DFT results

| Compound | Space group | Case | Theory | Remark | Result |
|---|---|---|---|---|---|
| VN | P-6m2 | vacancy-assisted cadmium migration, on V's site, paired with a vacancy of V | PBEsol on r2SCAN geometries | the same calculation in r2SCAN missed its lab check; a structure wasn't relaxed in its final electronic state | activation energy for diffusion with a frozen-in vacancy concentration 2.18 eV |
| pristine (010) facet of Pnma NiSi (smallest lattice constant b) | - | C atom (in C4H9S; bonded to 3 H and C) of reacted BuSH (split into C4H9S (on Si) and H (on Si)), coverage 0.89 per nm² | r2SCAN ΔSCF on r2SCAN+rVV10 geometries | not checked against measurements; the thin slab distorts; the surface is metastable, as it has a lower form; other products may be lower | initial-state part of the C 1s shift (relative to C bonded to 3 H and C in gaseous BuSH, after adding the adsorbate-free surface's work function) 0.41 eV |
| amorphous InGaZnO4 with a surface OH density of 6.9 nm⁻² | - | band of the C-C stretch of CH3 bonded to C (mixed with the rock of CH3 bonded to C; the lower in wavenumber of 2 such; 2 modes per cell) at the reacting site after the step O-H* + Si(OEt)4 → O-Si(OEt)3* + EtOH, 1.2 nm² cell | GGA-PBEsol | not checked against measurements; one small patch, and a learned potential made the glass; the product may have lower forms; rough, from few k-points | in-plane infrared intensity I_x + I_y per cell 130 km/mol |
| adsorbate-free Cu(111) | - | Ga atom (in BrGa; bonded to Br, and to 3 Cu of the surface) of reacted GaBr3 (split into BrGa (on Cu) and 2 × Br (on Cu)), coverage 1.14 per nm² | r2SCAN ΔSCF on r2SCAN+rVV10 geometries | its lab check passed, but had no case like this; its calibration, in a metal, may not carry over; other products may be lower | Ga 2p3/2 core-level binding energy (CLBE, Fermi-level reference, aligned to one measured peak) 1116.86 eV |
| pristine (110) surface of rutile SnO2 | - | ordered monolayer of the phosphonic acid C12H24F3O3P (R-PO(OH)2 → RPO3H* + H*, R = 12,12,12-trifluorododecyl, H* on a surface anion), 4.66 molecules per nm², 2 per cell | rev-vdW-DF2 | not checked against measurements; sensitive to the slab's thickness; not every molecule is bonded to the surface | energy of reaction per attached molecule starting from the unfunctionalised substrate and the gas (negative if downhill) -3.44 eV; reaction energy per unit area relative to the uncoated surface and gas-phase molecules (negative = favorable) -16.0 eV/nm² |
| gas-phase silylation Co(Me-amd)2 + Si2H6 → Co(Me-amd)(SiH3) + SiH3N(C(CH3)(NCH3))(CH3) | - | Me-amd: N,N'-dimethylacetamidinate | ωB97X-D3(BJ) | - | length of the reacting Co–N bond in the first reactant 2.03 angstrom; Mayer bond index for the Co-N bond that reacts in the first reactant 1.08; Hirshfeld charge q_Co in reactant 1 0.37 e; Si-Si bond length (reacting bond, second reactant) 2.33 angstrom; Mayer bond order for the Si-Si bond of the second reactant that undergoes reaction 0.95; Hirshfeld charge of the reacting Si atom in the second reactant 0.2 e |
| perovskite SrHfO3 with 4 Sn for Hf in 8 formula units | - | one quasi-random cell, stress-free, space group P-1, pseudocubic axes a ≤ b ≤ c | GGA-PBEsol | not checked against measurements | lattice constant a 4.052 angstrom; lattice constant b 4.059 angstrom; c 4.061 angstrom; V_cell/Z 66.79 Å3; mean bridging-anion bond angle between neighbouring octahedra 156.8 °; maximum absolute deviation of the lattice angles α, β, γ from 90° 0.3 ° |
| a-Ga-Zn-O (cation ratio Ga:Zn = 1:1) | - | O atom (bonded to 2 Ga and 1 Zn; 3.08 Å from the defect) at an O vacancy holding one H (charge -1; as H on metal; the missing O was bonded to 1 Ga and 2 Zn; nearest metals Ga at 1.7 Å, Zn at 2.0 Å, Zn at 2.3 Å, Zn at 2.8 Å and Ga at 3.6 Å) | r²SCAN | not checked against measurements; a learned potential made the glass; it may ionize in a larger cell; metals trap two of the electrons; without the cell's charged background, about 0.2 eV higher per unit of positive charge; with the core hole its sign may differ | initial-state ΔBE(O 1s) vs. the O mean in the defect-free film -0.59 eV; initial-state O 1s core-level shift (CLS) from the same atom's binding energy in the pristine structure -0.02 eV |